- rhodium interstitial in hydrogenated silicon nitride glass (SiN:H), 20 at.% hydrogen, Fermi energy at midgap: r2SCAN (remark: not checked against measurements; the glass is a bond-switching model; no lower charge was tried) most stable charge state -1 e